Simulation summary

α-gallium sesquioxide, Mg_Ga defect, charge -1
functional: r²SCAN + T-matrix
remark: not checked against measurements; the defect's scattering is probably a little low; a charged defect's resonance can depend on the cell's size
lowest phonon scattering resonance frequency (sharp or broad) from phase-shift analysis: 4.9 THz

Rh(CH2CHCH2)3 adsorbed on the Rh(100) surface
functional: detailed balance with unit sticking on r²SCAN+rVV10//rev-vdW-DF2
remark: the same calculation in rev-vdW-DF2 missed its lab check on binding energies; a bond is so stretched that an adsorbate may be little more than its pieces
desorption rate constant at 200 °C, log10(k/s⁻¹): -35.5
desorption rate constant at 300 °C, log10(k/s⁻¹): -26.2
desorption rate constant at 400 °C, log10(k/s⁻¹): -19.6